compound, symmetry, system, theory, remark, result
Pa2Si, P6222, -, DFT (r2SCAN), -, misfit strain for the best symmetry-preserving match to ZnO(0001) 0.30 %; minimal coincident interface area (MCIA) with ZnO(0001) at 2% tolerance 27 Å²; in-plane strain for the best simple symmetry-conserving match to (0001)-oriented ZnO 0.30 %; in-plane strain for the best simple epitaxial match to (0001)-oriented ZnO 0.30 %
P6_3/mmc LiO (0001) on a Pnma SrCaSn (100) substrate, -, -, r²SCAN+rVV10, -, work of separation 3.47 J/m2; minimum atom–atom distance between film and substrate 2.12 Å; interface dipole potential -0.902 eV
film of Pt (111) on scheelite-type SrMoO4 (112), -, -, r²SCAN+rVV10 with HSE06 band edges, -, n-type Schottky barrier height 2.14 eV
"Fd-3m Si (110) on a Pnnm FeP2 (101) substrate, lattice match 2", -, -, r²SCAN+rVV10, -, work of separation 2.52 J/m2; minimum atom–atom distance between film and substrate 2.24 Å; interface dipole potential 0.0607 eV
I41/amd CaCrO4(100) on I41/amd GdVO4(100), -, -, r²SCAN+rVV10, -, work of separation 1.26 J/m2; minimum atom–atom distance between film and substrate 2.30 Å; interface dipole potential -0.175 eV
I4/mcm Zr2Si (001)/Fm-3m CaO (100) stack, -, -, r²SCAN+rVV10 with HSE06 band edges, this method failed a lab check: a barrier's change between two metals on one substrate, n-type Schottky barrier height 0.552 eV; p-type Schottky barrier height 4.76 eV
film of Ta (110) on rhombohedral trifluoride-type AlF3 (01−12), -, -, r²SCAN+rVV10, -, interface distance d_int 1.62 Å
P6_3/mmc Cr2AlC (0001) on a C2/c Ta2O5 (100) substrate, -, -, r²SCAN+rVV10, -, minimum atom–atom distance between film and substrate 1.97 Å; interface dipole potential 0.158 eV
In4GaN5, "Cmc2_1, No. 36", -, an estimate of the branch point (r²SCAN), -, branch-point energy relative to the valence band maximum 1.43 eV
Ba3SrO4, "Pm-3m, No. 221", (310) face, DFT (r2SCAN), -, γ_surf 0.56 J/m2
Hg0.4375Zn0.4375Cd0.125Te/Hg0.375Cd0.625S0.3125Te0.6875 grown on CdTe(110), -, -, HSE06 + spin-orbit coupling, -, CBM of Hg0.375Cd0.625S0.3125Te0.6875 relative to Hg0.4375Zn0.4375Cd0.125Te -0.329 eV; VBM of Hg0.4375Zn0.4375Cd0.125Te relative to Hg0.375Cd0.625S0.3125Te0.6875 0.178 eV; calculated band gap Eg of Hg0.4375Zn0.4375Cd0.125Te 0.498 eV; calculated band gap Eg of Hg0.375Cd0.625S0.3125Te0.6875 0.347 eV
Hf3InB4, "P-6m2, No. 187", -, DFT (r2SCAN), -, first-step mass gain due to Al uptake 4.7 %